Computed values

Compound, System, Functional, Remark, Lowest formation energy plus long-range migration barrier (charge +1) [eV]
"H at an interstitial site in low-density amorphous InGaZnO4, ρ = 5.53 g cm⁻³", "168-atom cell, configuration 6, Fermi energy at the conduction band edge, ½H2 reference", HISS, "a learned potential made the glass; the activation energy is too high, to judge by measurements", 0.89